Calculated properties

| formula | system | functional | remark | lattice thermal conductivity at 300 K with defect scattering from force-constant changes only [W/m·K] |
|---|---|---|---|---|
| beta-silicon carbide | Be incorporated on the C sublattice, charge +4, Be relaxed off the site, like an interstitial beside a vacancy, no free-carrier scattering, 1e20 defects/cm³ | PBEsol (partly with r2SCAN force constants) + T-matrix and Boltzmann transport | the same calculation in r2SCAN missed its lab check on dopants that give free carriers; the defect's scattering is probably a little low; may not be converged in the phonon mesh; from a small supercell, whose images affect the defect strongly | 204 |